Simulation summary

HSE06 hybrid DFT run on Mn3Si (manganese silicide) in P63/mmc, fixed Mn3Ge cell finished: density of states within about 0.2 eV of the Fermi level = 0.354 states/eV per atom, spin polarisation near the Fermi level = -2.25 %, largest spin moment on one atom = 3.417 μB [experiment: unstrained Mn3Si (DO3, Fm-3m): ordered moment = 1.7 μB (for Mn, B site, neutron diffraction)]
PET-OMat-S (machine-learned potential) run on ordered Cs0.5K2.5P in P3m1 finished: elastic constant C44 = 5.39 GPa, Poisson's ratio (Hill average) = 0.327, longitudinal speed of sound in a polycrystal = 3.050 km/s, transverse speed of sound in a polycrystal = 1.546 km/s, elastic Debye temperature = 153.2 K
EV93 run on Heusler FeCo2Ge in Fm-3m finished: density of states within about 0.2 eV of the Fermi level = 0.726 states/eV per atom, mean Fermi velocity = 2.899 10⁵ m/s, spin polarisation near the Fermi level = -54.14 %, largest spin moment on one atom = 2.928 μB
HSE06 hybrid DFT run on Mg2HfAu2Ga2 in R-3m finished: theoretical band gap = 0.00 eV
HSE06 hybrid DFT run on gamma-MnO2 in C2/m (remark: not the ground state) finished: theoretical band gap = 2.38 eV [experiment: MnO2 (β): band gap = 0.26 eV (thermal gap from intrinsic conduction, intrinsic conductivity vs temperature)]
rev-vdW-DF2 run on RbPb2F5 (rubidium lead fluoride) in I4/mmm finished: density = 6.625 g/cm³, mean distance to the nearest neighbour = 2.426 Å, lattice constant a = 4.686 Å, mean distance from the Rb site to its 12 nearest neighbours = 3.082 Å
HSE06 hybrid DFT run on Sr2RuRhO6 (strontium ruthenium rhodium oxide) in R-3 finished: largest spin moment on one atom = 2.015 μB
PET-OMat-S+D3(BJ) (machine-learned potential) run on ZrSn2S4Se2 in Cm finished: bulk modulus = 31 GPa